bond scission in adsorbed C₂H₂ to give 2 CH* on Rh(100) by RPBE//rev-vdW-DF2 => reaction barrier measured from the adsorbed reactant 1.25 eV, Ea,app (from the gas-phase reactant) -1.31 eV